First-principles data

compound, system, functional, remark, result
"Ga in place of Si at the interface of CoSi2(001) on Si(001), with half a plane of Co", 0.84×10¹⁴ per cm², DFT-r2SCAN, the contact is strongly strained; an idealized interface; this method failed its lab check, E(impurity at interface) − E(impurity in bulk Si) -0.66 eV; energy to transfer the dopant from the CoSi₂ interior to the interface -0.62 eV
Si₀.₅Ge₀.₅/Si(111) heterojunction with N on an interfacial Ge or Si site, 1.95×10¹⁴ per cm², DFT-r2SCAN, another sort of site lies lower; the alloy is an ordered stand-in, E(impurity at interface) − E(impurity in bulk Si) -0.17 eV; energy to transfer the dopant from the Si₀.₅Ge₀.₅ interior to the interface -0.26 eV; transfer energy from bulk Si to bulk Si₀.₅Ge₀.₅ 0.08 eV
Sc in place of Ni at the interface of NiGe(101) on Ge(111), 1.79×10¹⁴ per cm², DFT-HSE06, another sort of site lies lower; a nearly equal site gives another shift; a lone dopant may differ; an idealized interface; the same calculation in r2SCAN failed its lab check, energy to transfer the dopant from the NiGe interior to the interface -1.45 eV
substitutional Sn on the Si site at the NiSi(100)/Si(111) interface, 0.65×10¹⁴ per cm², DFT-r2SCAN, the contact is strongly strained; an idealized interface; this method failed its lab check, E(impurity at interface) − E(impurity in bulk Si) -0.16 eV; energy to transfer the dopant from the NiSi interior to the interface -0.69 eV
substitutional S on the Si site at the C54-TiSi₂(111)/Si(001) interface, 0.56×10¹⁴ per cm², DFT-r2SCAN, an idealized interface; this method failed its lab check, E(impurity at interface) − E(impurity in bulk Si) -2.34 eV; dopant energy at the interface minus that in bulk C54-TiSi₂ -0.57 eV; n-SBH shift relative to the undoped interface 0.01 eV
Sb in place of As at the interface of AlAs on GaAs(001), 0.78×10¹⁴ per cm², DFT-r2SCAN, -, energy to transfer the dopant from the GaAs interior to the interface 0.00 eV; energy to transfer the dopant from the AlAs interior to the interface -0.31 eV; change in band lineup (AlAs minus GaAs) 0.00 eV
type-B CoSi₂(111)/Si(111) interface with S substituted for Si, 1.95×10¹⁴ per cm², DFT-HSE06, the contact is strongly strained; a lone dopant may differ; an idealized interface; the same calculation in r2SCAN failed its lab check, E(impurity at interface) − E(impurity in bulk Si) -1.68 eV; energy to transfer the dopant from the CoSi₂ interior to the interface -1.57 eV
Te in place of Si at the interface of MoSi2(110) on Si(111), 1.95×10¹⁴ per cm², DFT-r2SCAN, the contact is strongly strained; a lone dopant may differ; an idealized interface; this method failed its lab check, E(impurity at interface) − E(impurity in bulk Si) -1.73 eV; energy to transfer the dopant from the MoSi₂ interior to the interface -3.52 eV
substitutional Te on the Si site at the Sc₃Si₅(112̄0)/Si(001) interface, 0.56×10¹⁴ per cm², DFT-r2SCAN, an idealized interface; this method failed its lab check, E(impurity at interface) − E(impurity in bulk Si) -2.75 eV; energy to transfer the dopant from the Sc₃Si₅ interior to the interface -0.36 eV; n-SBH shift relative to the undoped interface 0.00 eV
Te in place of Ge or Si at the interface of Ge on Si(001), 0.84×10¹⁴ per cm², DFT-r2SCAN, -, E(impurity at interface) − E(impurity in bulk Si) 0.05 eV; E(impurity at interface) − E(impurity in bulk Ge) -0.19 eV
Y-for-Ti substitution at the interface of an Ti(0001) film on 4H-SiC(0001), 3.05×10¹⁴ per cm², DFT-r2SCAN, the contact is strongly strained; an idealized interface; this method failed its lab check on Si and Ge, E(impurity at interface) − E(impurity in bulk Ti) 0.13 eV
N_Si at the CoSi₂(110)/Si(110) interface, 1.59×10¹⁴ per cm², DFT-HSE06, another sort of site lies lower; the contact is strongly strained; a lone dopant may differ; an idealized interface; the same calculation in r2SCAN failed its lab check, E(impurity at interface) − E(impurity in bulk Si) -1.03 eV
C_Si at the Pt₂Si(001)/Si(001) interface, 1.69×10¹⁴ per cm², DFT-HSE06, another sort of site lies lower; the contact is strongly strained; the reference site may not be converged; a lone dopant may differ; an idealized interface; the same calculation in r2SCAN failed its lab check, E(impurity at interface) − E(impurity in bulk Si) -0.36 eV; energy to transfer the dopant from the Pt₂Si interior to the interface -4.08 eV; transfer energy from bulk Si to bulk Pt₂Si 3.72 eV
substitutional As on the Si site at the C54-TiSi₂(010)/Si(001) interface, 1.35×10¹⁴ per cm², DFT-r2SCAN, the contact is strongly strained; an idealized interface; this method failed its lab check, "E(impurity at interface) − E(impurity in bulk Si) -0.93 eV; dopant energy at the interface minus that in bulk C54-TiSi₂ -0.23 eV; partition energy E_part, TiSi₂ (C54) vs. silicon, positive if the dopant prefers Si -0.70 eV"
O_i at the Si₀.₅Ge₀.₅/Si(001) heterointerface, 1.69×10¹⁴ per cm², DFT-r2SCAN, the alloy is an ordered stand-in, E(impurity at interface) − E(impurity in bulk Si) -0.09 eV; energy to transfer the dopant from the Si₀.₅Ge₀.₅ interior to the interface 0.03 eV; transfer energy from bulk Si to bulk Si₀.₅Ge₀.₅ -0.12 eV; change in the band offsets of Si₀.₅Ge₀.₅ relative to Si 0.06 eV
"Mn substituting for Al, Ga or In at the In₀.₅Al₀.₅As/In₀.₅Ga₀.₅As(001) interface", 1.44×10¹⁴ per cm², DFT-HSE06, -, energy to transfer the dopant from the In₀.₅Ga₀.₅As interior to the interface 0.02 eV; energy to transfer the dopant from the In₀.₅Al₀.₅As interior to the interface -0.07 eV; E(dopant in In₀.₅Al₀.₅As) − E(dopant in In₀.₅Ga₀.₅As) 0.09 eV
InAs/GaSb(001) heterojunction with an interfacial Si_Ga defect, 1.33×10¹⁴ per cm², DFT-HSE06, -, energy to transfer the dopant from the GaSb interior to the interface -0.04 eV
Te_Si at the 7-fold CoSi₂/Si(001) interface, 0.84×10¹⁴ per cm², DFT-r2SCAN, the contact is strongly strained; an idealized interface; this method failed its lab check, E(impurity at interface) − E(impurity in bulk Si) -1.36 eV; energy to transfer the dopant from the CoSi₂ interior to the interface -1.05 eV
Si₀.₅Ge₀.₅/Si(110) heterojunction with Sn on an interfacial Ge or Si site, 0.6×10¹⁴ per cm², DFT-r2SCAN, the alloy is an ordered stand-in, E(impurity at interface) − E(impurity in bulk Si) -0.01 eV; energy to transfer the dopant from the Si₀.₅Ge₀.₅ interior to the interface -0.02 eV; change in the band offsets of Si₀.₅Ge₀.₅ relative to Si 0.00 eV
Cu_i at the GaP/Si(001) heterointerface, 1.69×10¹⁴ per cm², DFT-r2SCAN, -, E(impurity at interface) − E(impurity in bulk Si) 0.00 eV; energy to transfer the dopant from the GaP interior to the interface -0.74 eV; transfer energy from bulk Si to bulk GaP 0.74 eV
"Ni as an interstitial at the interface of SiO2 on Si(001), abrupt model", 1.69×10¹⁴ per cm², DFT-r2SCAN, an idealized interface; this method failed its lab check, E(impurity at interface) − E(impurity in bulk Si) -0.08 eV; dopant-induced potential step at the SiO₂/Si interface (positive when SiO₂ bands rise relative to Si) -0.03 eV
SiO₂ on Si₀.₅Ge₀.₅(001) with F incorporated interstitially at the interface, 1.62×10¹⁴ per cm², DFT-r2SCAN, another sort of site lies lower; a lone dopant may differ; an idealized interface; this method failed its lab check, energy to transfer the dopant from the Si₀.₅Ge₀.₅ interior to the interface -1.67 eV
"interstitially incorporated Cl at the SiO₂/Si(001) boundary, graded interface structure", 1.69×10¹⁴ per cm², DFT-r2SCAN, another sort of site lies lower; a lone dopant may differ; an idealized interface; this method failed its lab check, E(impurity at interface) − E(impurity in bulk Si) -2.32 eV; dopant-induced potential step at the SiO₂/Si interface (positive when SiO₂ bands rise relative to Si) -0.34 eV
CaF₂ on Si(111) with Ga incorporated on Si sites at the interface, 1.95×10¹⁴ per cm², DFT-HSE06, a nearly equal site gives another shift; this method puts another site lower; an idealized interface; this method failed its lab check, E(impurity at interface) − E(impurity in bulk Si) -0.10 eV
"Pt/GaAs junction, Pt(001) on GaAs(001), with Zn_Ga at the interface", 1.56×10¹⁴ per cm², DFT-HSE06, the reference site may not be converged; an idealized interface; the same calculation in r2SCAN failed its lab check on Si and Ge, energy to transfer the dopant from the GaAs interior to the interface -0.62 eV
Si₀.₇₅Ge₀.₂₅/Si(110) heterojunction with Zn on an interfacial Ge or Si site, 0.6×10¹⁴ per cm², DFT-r2SCAN, the alloy is an ordered stand-in, E(impurity at interface) − E(impurity in bulk Si) -0.22 eV; energy to transfer the dopant from the Si₀.₇₅Ge₀.₂₅ interior to the interface 0.04 eV
Al_Ga or Al_In at the In₀.₅Ga₀.₅P/GaAs(001) interface, 1.56×10¹⁴ per cm², DFT-r2SCAN, -, energy to transfer the dopant from the GaAs interior to the interface -0.10 eV; energy to transfer the dopant from the In₀.₅Ga₀.₅P interior to the interface 0.07 eV; E(dopant in In₀.₅Ga₀.₅P) − E(dopant in GaAs) -0.17 eV; change in band lineup (In₀.₅Ga₀.₅P minus GaAs) -0.01 eV
Ge in place of Ga at the interface of Pd(001) on GaN(0001), 0.71×10¹⁴ per cm², DFT-r2SCAN, the reference site may not be converged; an idealized interface; this method failed its lab check on Si and Ge, energy to transfer the dopant from the GaN interior to the interface -1.29 eV
substitutional Al on the Si site at the Ti₅Si₃(0001)/Si(111) interface, 1.95×10¹⁴ per cm², DFT-HSE06, another sort of site lies lower; the contact is strongly strained; an idealized interface; the same calculation in r2SCAN failed its lab check, E(impurity at interface) − E(impurity in bulk Si) -1.47 eV; energy to transfer the dopant from the Ti₅Si₃ interior to the interface -1.40 eV; transfer energy from bulk Si to bulk Ti₅Si₃ -0.07 eV
NiAl(001)/GaAs(001) interface with In substituted for Ga, 0.78×10¹⁴ per cm², DFT-r2SCAN, an idealized interface; this method failed its lab check on Si and Ge, energy to transfer the dopant from the GaAs interior to the interface -0.09 eV; n-SBH shift relative to the undoped interface 0.00 eV
H_i at the Ge/Si(001) heterointerface, 1.69×10¹⁴ per cm², DFT-HSE06, -, E(impurity at interface) − E(impurity in bulk Si) -0.09 eV; E(impurity at interface) − E(impurity in bulk Ge) -0.25 eV; transfer energy from bulk Si to bulk Ge 0.16 eV
Ga in place of Si at the interface of SiO2 on 4H-SiC(0001), 0.58×10¹⁴ per cm², DFT-r2SCAN, an idealized interface; this method failed its lab check, "difference in dopant formation energy, interface minus bulk 4H-SiC -0.22 eV"